First-principles data

crystal & space group & functional & electronic DOS in a window of about ±0.2 eV centered on the Fermi energy [states/eV per atom] & spin polarisation in the vicinity of the Fermi level [%] & maximum local spin moment [μB] \\
\hline
AsEr$_{2}$O$_{2}$ & I4/mmm, No. 139 & PBEsol & 2.071 & -92.46 & 2.789 \\